ωB97M-V//ωB97X-D3(BJ) predicts that gaseous Ta(NH2)3 (name: triamidotantalum) (remark: more diffuse functions might bind the anion more; the ion is at best metastable) has a Ta 5d share of the extra electron's orbital in the relaxed anion of 86 %, a H 1s share of the extra electron's orbital in the relaxed anion of 6 %, a Ta 6s share of the extra electron's orbital in the relaxed anion of 5 % and a root-mean-square radius of the extra electron's orbital in the relaxed anion of 1.5 Å.
ωB97M-V//ωB97X-D3(BJ) predicts that gaseous TaF3 (name: tantalum trifluoride) has a Ta 5d share of the extra electron's orbital in the relaxed anion of 80 %, a Ta 6s share of the extra electron's orbital in the relaxed anion of 9 %, a F 2p share of the extra electron's orbital in the relaxed anion of 7 %, a share of the extra electron's orbital in the relaxed anion that lies outside the free atoms' occupied shells of 5 % and a root-mean-square radius of the extra electron's orbital in the relaxed anion of 1.4 Å.
ωB97M-V//ωB97X-D3(BJ) predicts that gaseous TaCl2Br2 (name: dibromodichlorotantalum) has a Ta 5d share of the extra electron's orbital in the relaxed anion of 70 %, a Br 4p share of the extra electron's orbital in the relaxed anion of 12 %, a Cl 3p share of the extra electron's orbital in the relaxed anion of 11 %, a share of the extra electron's orbital in the relaxed anion that lies outside the free atoms' occupied shells of 7 % and a root-mean-square radius of the extra electron's orbital in the relaxed anion of 1.7 Å.
ωB97M-V//ωB97X-D3(BJ) gives gaseous TaF4(NH2) (name: amidotetrafluorotantalum) a Ta 5d share of the extra electron's orbital in the relaxed anion of 72 %, a F 2p share of the extra electron's orbital in the relaxed anion of 14 %, a H 1s share of the extra electron's orbital in the relaxed anion of 5 %, a share of the extra electron's orbital in the relaxed anion that lies outside the free atoms' occupied shells of 8 % and a root-mean-square radius of the extra electron's orbital in the relaxed anion of 1.4 Å.
ωB97M-V//ωB97X-D3(BJ) gives gaseous TaCl (name: tantalum monochloride) a Ta 5d share of the extra electron's orbital in the relaxed anion of 91 %, a Cl 3p share of the extra electron's orbital in the relaxed anion of 4 %, a share of the extra electron's orbital in the relaxed anion that lies outside the free atoms' occupied shells of 5 % and a root-mean-square radius of the extra electron's orbital in the relaxed anion of 1.5 Å.
ωB97M-V//ωB97X-D3(BJ) predicts that gaseous Ta(NtBu)F (name: (tert-butylimido)fluorotantalum) has a Ta 5d share of the extra electron's orbital in the relaxed anion of 84 %, a Ta 6s share of the extra electron's orbital in the relaxed anion of 12 % and a root-mean-square radius of the extra electron's orbital in the relaxed anion of 1.5 Å.
ωB97M-V//ωB97X-D3(BJ) predicts that gaseous Ta(vinyl)F4 (name: tetrafluoro(vinyl)tantalum) has a Ta 5d share of the extra electron's orbital in the relaxed anion of 49 %, a C 2p share of the extra electron's orbital in the relaxed anion of 34 %, a F 2p share of the extra electron's orbital in the relaxed anion of 10 %, a share of the extra electron's orbital in the relaxed anion that lies outside the free atoms' occupied shells of 7 % and a root-mean-square radius of the extra electron's orbital in the relaxed anion of 1.9 Å.
ωB97M-V//ωB97X-D3(BJ) gives gaseous Ta(NMe2)5 (name: pentakis(dimethylamido)tantalum (PDMAT)) (remark: the ion is at best metastable) a Ta 5d share of the extra electron's orbital in the relaxed anion of 78 %, a N 2p share of the extra electron's orbital in the relaxed anion of 12 % and a root-mean-square radius of the extra electron's orbital in the relaxed anion of 1.8 Å.
ωB97M-V//ωB97X-D3(BJ) gives gaseous TaF4(NHMe) (name: tetrafluoro(methylamido)tantalum) a Ta 5d share of the extra electron's orbital in the relaxed anion of 72 %, a F 2p share of the extra electron's orbital in the relaxed anion of 13 %, a share of the extra electron's orbital in the relaxed anion that lies outside the free atoms' occupied shells of 8 % and a root-mean-square radius of the extra electron's orbital in the relaxed anion of 1.5 Å.
ωB97M-V//ωB97X-D3(BJ) predicts that gaseous TaCl4 (name: tantalum tetrachloride) (remark: a ground state's spin is unsure) has a Ta 5d share of the extra electron's orbital in the relaxed anion of 70 %, a Cl 3p share of the extra electron's orbital in the relaxed anion of 22 %, a share of the extra electron's orbital in the relaxed anion that lies outside the free atoms' occupied shells of 7 % and a root-mean-square radius of the extra electron's orbital in the relaxed anion of 1.7 Å.
ωB97M-V//ωB97X-D3(BJ) gives gaseous TaF5(NHMe2) (name: (dimethylamine)pentafluorotantalum) a Ta 5d share of the extra electron's orbital in the relaxed anion of 73 %, a F 2p share of the extra electron's orbital in the relaxed anion of 18 %, a share of the extra electron's orbital in the relaxed anion that lies outside the free atoms' occupied shells of 9 % and a root-mean-square radius of the extra electron's orbital in the relaxed anion of 1.4 Å.
ωB97M-V//ωB97X-D3(BJ) gives gaseous TaH (name: tantalum monohydride) a Ta 5d share of the extra electron's orbital in the relaxed anion of 99 % and a root-mean-square radius of the extra electron's orbital in the relaxed anion of 1.4 Å.
ωB97M-V//ωB97X-D3(BJ) predicts that gaseous Ta(NtBu)(NH2)2 (name: diamido(tert-butylimido)tantalum) has a Ta 5d share of the extra electron's orbital in the relaxed anion of 52 %, a Ta 6s share of the extra electron's orbital in the relaxed anion of 39 %, a share of the extra electron's orbital in the relaxed anion that lies outside the free atoms' occupied shells of 6 % and a root-mean-square radius of the extra electron's orbital in the relaxed anion of 2.1 Å.
ωB97M-V//ωB97X-D3(BJ) gives gaseous TaCl4I (name: tetrachloroiodotantalum) a Ta 5d share of the extra electron's orbital in the relaxed anion of 67 %, a Cl 3p share of the extra electron's orbital in the relaxed anion of 18 %, a I 5p share of the extra electron's orbital in the relaxed anion of 8 %, a share of the extra electron's orbital in the relaxed anion that lies outside the free atoms' occupied shells of 7 % and a root-mean-square radius of the extra electron's orbital in the relaxed anion of 1.8 Å.
ωB97M-V//ωB97X-D3(BJ) gives gaseous TaCl5(OH2) (name: aquapentachlorotantalum) a Ta 5d share of the extra electron's orbital in the relaxed anion of 68 %, a Cl 3p share of the extra electron's orbital in the relaxed anion of 24 %, a share of the extra electron's orbital in the relaxed anion that lies outside the free atoms' occupied shells of 7 % and a root-mean-square radius of the extra electron's orbital in the relaxed anion of 1.7 Å.
ωB97M-V//ωB97X-D3(BJ) predicts that gaseous TaF4(OSiMe3) (name: tetrafluoro(trimethylsiloxo)tantalum) has a Ta 5d share of the extra electron's orbital in the relaxed anion of 63 %, a Ta 6s share of the extra electron's orbital in the relaxed anion of 14 %, a F 2p share of the extra electron's orbital in the relaxed anion of 9 %, a O 2p share of the extra electron's orbital in the relaxed anion of 4 %, a share of the extra electron's orbital in the relaxed anion that lies outside the free atoms' occupied shells of 7 % and a root-mean-square radius of the extra electron's orbital in the relaxed anion of 1.6 Å.
ωB97M-V//ωB97X-D3(BJ) predicts that gaseous Ta(O)H2 (name: dihydridooxotantalum) (remark: a ground state's spin is unsure; spin-contaminated) has a Ta 5d share of the extra electron's orbital in the relaxed anion of 72 %, a Ta 6s share of the extra electron's orbital in the relaxed anion of 25 % and a root-mean-square radius of the extra electron's orbital in the relaxed anion of 1.7 Å.
ωB97M-V//ωB97X-D3(BJ) gives gaseous TaF3(OH) (name: trifluoro(hydroxo)tantalum) a Ta 5d share of the extra electron's orbital in the relaxed anion of 59 %, a Ta 6s share of the extra electron's orbital in the relaxed anion of 39 % and a root-mean-square radius of the extra electron's orbital in the relaxed anion of 1.7 Å.
ωB97M-V//ωB97X-D3(BJ) gives gaseous TaCl4(NH2) (name: amidotetrachlorotantalum) a Ta 5d share of the extra electron's orbital in the relaxed anion of 72 %, a Cl 3p share of the extra electron's orbital in the relaxed anion of 17 %, a H 1s share of the extra electron's orbital in the relaxed anion of 4 %, a share of the extra electron's orbital in the relaxed anion that lies outside the free atoms' occupied shells of 7 % and a root-mean-square radius of the extra electron's orbital in the relaxed anion of 1.7 Å.
ωB97M-V//ωB97X-D3(BJ) gives gaseous Ta(NH2)4 (name: tetraamidotantalum) (remark: the ion is at best metastable) a Ta 5d share of the extra electron's orbital in the relaxed anion of 64 %, a Ta 6s share of the extra electron's orbital in the relaxed anion of 31 % and a root-mean-square radius of the extra electron's orbital in the relaxed anion of 1.9 Å.
ωB97M-V//ωB97X-D3(BJ) gives gaseous TaO (name: tantalum monoxide) a Ta 5d share of the extra electron's orbital in the relaxed anion of 99 % and a root-mean-square radius of the extra electron's orbital in the relaxed anion of 1.4 Å.
ωB97M-V//ωB97X-D3(BJ) predicts that gaseous TaHF3 (name: trifluorohydridotantalum) has a Ta 5d share of the extra electron's orbital in the relaxed anion of 66 %, a Ta 6s share of the extra electron's orbital in the relaxed anion of 30 % and a root-mean-square radius of the extra electron's orbital in the relaxed anion of 1.6 Å.